DFT results

crystal, space group, case, functional, result
Hf2Mn3Fe, R-3m, -, PBEsol+DMFT, maximum dynamically screened moment of a d shell in the paramagnetic state 0.782 Bohr magnetons; largest instantaneous d-shell moment m_inst 2.159 Bohr magnetons; quasiparticle mass enhancement 1.803
RuNi5, Amm2, (010)-plane biaxial strain: +2.4%, PBEsol+DMFT, maximum dynamically screened moment of a d shell in the paramagnetic state 0.385 Bohr magnetons; largest instantaneous d-shell moment m_inst 1.575 Bohr magnetons; quasiparticle mass enhancement 2.022
Cu2MnHfS4, I-42m, -1% biaxial strain in the (010) plane, PBEsol+DMFT, maximum dynamically screened moment of a d shell in the paramagnetic state 4.755 Bohr magnetons; largest instantaneous d-shell moment m_inst 4.782 Bohr magnetons
Mn2Co4AlSn, R-3m, -, PBEsol+DMFT, maximum dynamically screened moment of a d shell in the paramagnetic state 3.425 Bohr magnetons; largest instantaneous d-shell moment m_inst 3.605 Bohr magnetons
spinel Ni2GeO4, -, at p = 2.5 GPa, PBEsol+DMFT, maximum dynamically screened moment of a d shell in the paramagnetic state 1.871 Bohr magnetons; largest instantaneous d-shell moment m_inst 1.905 Bohr magnetons
FePt2Ni, I4/mmm, -, PBEsol+DMFT, maximum dynamically screened moment of a d shell in the paramagnetic state 2.707 Bohr magnetons; largest instantaneous d-shell moment m_inst 2.901 Bohr magnetons
Fe3Co4Si, I4/mmm, -, PBEsol+DMFT, maximum dynamically screened moment of a d shell in the paramagnetic state 2.406 Bohr magnetons; largest instantaneous d-shell moment m_inst 2.674 Bohr magnetons
SrNi2Ga2, P4/nmm, -, PBEsol+DMFT, maximum dynamically screened moment of a d shell in the paramagnetic state 0.095 Bohr magnetons; largest instantaneous d-shell moment m_inst 0.971 Bohr magnetons; quasiparticle mass enhancement 1.216
MoMnCl5, C2/c, -, PBEsol+DMFT, maximum dynamically screened moment of a d shell in the paramagnetic state 4.844 Bohr magnetons; largest instantaneous d-shell moment m_inst 4.860 Bohr magnetons
Ca2MnBiO6, C2/m, "ε = -2.4% along [010], all other strain components zero", PBEsol+DMFT, maximum dynamically screened moment of a d shell in the paramagnetic state 3.129 Bohr magnetons; largest instantaneous d-shell moment m_inst 3.329 Bohr magnetons
Mn3CoGa4, P4/mmm, (110)-plane biaxial strain: +2%, PBEsol+DMFT, maximum dynamically screened moment of a d shell in the paramagnetic state 2.723 Bohr magnetons; largest instantaneous d-shell moment m_inst 3.088 Bohr magnetons
V3Mn4Si, R-3m, -1% strain applied along the [1-100] axis, PBEsol+DMFT, maximum dynamically screened moment of a d shell in the paramagnetic state 0.307 Bohr magnetons; largest instantaneous d-shell moment m_inst 1.895 Bohr magnetons; quasiparticle mass enhancement 1.372
HfV2SiC4, P3m1, -, PBEsol+DMFT, maximum dynamically screened moment of a d shell in the paramagnetic state 0.307 Bohr magnetons; largest instantaneous d-shell moment m_inst 1.732 Bohr magnetons; quasiparticle mass enhancement 1.229
CaCrRh2, P4/mmm, at 3 GPa, PBEsol+DMFT, maximum dynamically screened moment of a d shell in the paramagnetic state 2.324 Bohr magnetons; largest instantaneous d-shell moment m_inst 2.914 Bohr magnetons
Ti6W5Al, Immm, +3% strain applied along the [100] axis, PBEsol+DMFT, maximum dynamically screened moment of a d shell in the paramagnetic state 0.117 Bohr magnetons; largest instantaneous d-shell moment m_inst 1.598 Bohr magnetons; quasiparticle mass enhancement 1.070
MnFeZrGe2, I-4m2, "+3% biaxial strain in the (110) plane, other dimensions held", PBEsol+DMFT, maximum dynamically screened moment of a d shell in the paramagnetic state 2.795 Bohr magnetons; largest instantaneous d-shell moment m_inst 3.116 Bohr magnetons
LaMnSbO6, P312, at 6 GPa, PBEsol+DMFT, maximum dynamically screened moment of a d shell in the paramagnetic state 2.950 Bohr magnetons; largest instantaneous d-shell moment m_inst 3.152 Bohr magnetons
VPd6In, P4/mmm, at p = 2.5 GPa, PBEsol+DMFT, maximum dynamically screened moment of a d shell in the paramagnetic state 1.114 Bohr magnetons; largest instantaneous d-shell moment m_inst 2.176 Bohr magnetons; quasiparticle mass enhancement 1.907
Co3AsO8, R-3m, at 20 GPa, PBEsol+DMFT, maximum dynamically screened moment of a d shell in the paramagnetic state 0.586 Bohr magnetons; largest instantaneous d-shell moment m_inst 1.394 Bohr magnetons; quasiparticle mass enhancement 2.093
BaRhBiO6, P-31m, -, PBEsol+DMFT, maximum dynamically screened moment of a d shell in the paramagnetic state 0.165 Bohr magnetons; largest instantaneous d-shell moment m_inst 1.485 Bohr magnetons; quasiparticle mass enhancement 1.148
Co2AgNi5, P2, +1.5% biaxial strain in the (001) plane, PBEsol+DMFT, maximum dynamically screened moment of a d shell in the paramagnetic state 1.423 Bohr magnetons; largest instantaneous d-shell moment m_inst 1.801 Bohr magnetons; quasiparticle mass enhancement 3.306
Mn4Pt2CuAu, C222, -, PBEsol+DMFT, maximum dynamically screened moment of a d shell in the paramagnetic state 3.837 Bohr magnetons; largest instantaneous d-shell moment m_inst 3.943 Bohr magnetons
MnCo3, P63/mmc, -, PBEsol+DMFT, maximum dynamically screened moment of a d shell in the paramagnetic state 1.171 Bohr magnetons; largest instantaneous d-shell moment m_inst 2.354 Bohr magnetons; quasiparticle mass enhancement 1.916
Co4PdPt3, Cm, "[100], [010] shear strain component = +0.75%", PBEsol+DMFT, maximum dynamically screened moment of a d shell in the paramagnetic state 1.411 Bohr magnetons; largest instantaneous d-shell moment m_inst 1.832 Bohr magnetons; quasiparticle mass enhancement 2.948